formula	symmetry	theory	remark	K_0 [GPa]
Ti7Ni	I4/mmm	MEAM (force field)	doubtful: it relaxed to a cell whose proportions differ from the given one's by over 8%	76